Calculated properties

Compound, Symmetry, Case, Functional, Result
orthorhombic KNp2Te6, "Immm, orthorhombic", +2% (001) biaxial strain, GGA-PBEsol, longest Np bond length in the first coordination shell 3.195 Å; ε⊥ (normal to the (001) plane) -2.113 %
monoclinic NpSi2, "C2/c, monoclinic", +2% (010) biaxial strain, GGA-PBEsol, longest Np bond length in the first coordination shell 3.103 Å; ε⊥ (normal to the (010) plane) -0.684 %